First-principles data

[TASK] B_C–H complex near the interface between SiO2 and the polar faces of 4H-SiC, 3.8 Å from the SiO2/4H-SiC(0001) Si-face interface (interface 1), on the 4H-SiC side (remark: one site in one model; one charge is only metastable; the same calculation in HSE06 missed its lab check): transition level above valence band of 4H-SiC (0/-1) = 3.32 eV